Calculated properties

AM05 gives Pb<sub>2</sub>TiNbO<sub>6</sub> (#123) (remark: doubtful: it includes the strain energy of another functional's geometry) a formation energy of -2.2 eV atom⁻¹.

revTPSS predicts that BaPbO2S (P4/mmm) (at 1.5 GPa) (remark: doubtful) has a near-Fermi-level density of states (DOS, window half-width ≈ 0.2 eV) of 0.239 states/eV per atom.

DFT (PBE) predicts that NbSi (#65) has a mass per unit volume of 6.339 g/cc, an average nearest-neighbor distance of 2.600 Å, a lattice parameter a of 3.556 Å, a lattice parameter b of 4.700 Å, a lattice constant c of 3.793 Å and a ⟨d⟩ from the Nb site to its 12 NNs of 2.855 Å.

rSCAN predicts that Li2SnWS6 (R3) has a computed band gap E<sub>g</sub> of 0.7 eV.

DFT (PBE) predicts that GeSb2Te4 (I-4m2) has a volume per atom of 33 A^3/atom.

r²SCAN+D3(BJ) gives SnGeSSe<sub>3</sub> (#156) (biaxially strained by -1.6% in the (0001) plane) a volume per atom of 23 A^3/atom.

EAM (force field) predicts that Co2PtNi (Cmmm) has a bulk modulus B of 195 GPa.

DFT (PBEsol) predicts that Hf3VAlSi3 (Pm) (+1.2% uniaxial strain along [010]) has a lattice parameter a of 5.192 Å, a lattice parameter b of 3.765 Å, a lattice constant c of 6.679 Å, a mass per unit volume of 8.877 g/cc, an average nearest-neighbor distance of 2.545 Å and a shortest V nearest-neighbour distance of 2.551 Å.

DFT (PBEsol) predicts that LiAuF6 (R-3) (+1.6% biaxial strain in the (0001) plane, other dimensions held) has an average nearest-neighbor distance of 1.930 Å, a shortest F nearest-neighbour distance of 1.912 Å and a longest F bond length in the first coordination shell of 2.057 Å.

r2SCAN meta-GGA gives SnGeSi (#156) (-3% axial strain in the [11-20] direction) a volume per atom of 25 A^3/atom.

rev-vdW-DF2 gives an atomically thin sheet of GeBiSbS<sub>4</sub> (remark: doubtful) an ionization potential (IP) of 6.3 eV.

rigid-ion Morse (force field) gives Zn<sub>2</sub>SnGeO<sub>6</sub> (#146) (biaxially strained by +2.4% in the (0001) plane) a volume per atom of 11 A^3/atom.